According to DFT-r2SCAN, amorphous FeNiCoZr alloy (atomic ratio Fe:Ni:Co:Zr = 30:30:28:12) (remark: a learned potential made the glass; this method failed its lab check) has a phononic thermal conductivity kph at room temperature of 0.85 W/(m·K).
According to r²SCAN+rVV10, a-In–Zn–O (31.9 at.% In, 10.1 at.% Zn and 58 at.% O) (remark: a learned potential made the glass) has a minimum thermal conductivity κ_min at room temperature from the Cahill model of 0.89 W/(m·K), a high-T Cahill-Watson-Pohl minimum thermal conductivity of 0.99 W/(m·K), a longitudinal acoustic velocity of 4.97 km/s and a shear sound velocity of 2.48 km/s.